First-principles data

| crystal | symmetry | system | functional | E_vac − E_CBM [eV] |
|---|---|---|---|---|
| 4H-AgI | P63mc, No. 186 | two-dimensional structure, layer count 3 | r2SCAN | 3.75 |
| GaB2As2Sb(100) surface | Imm2, No. 44 | 3.5 Å thick film | HSE06 | 3.54 |
| ordered NaCl0.8Br0.2(010) surface | C2/m, No. 12 | 4.0 Å thick film | PBEsol+D3(BJ) | 2.04 |
| Cd2Rb2OSe2(010) surface | C2/m, No. 12 | 10.6 Å thick film | LDA | 3.50 |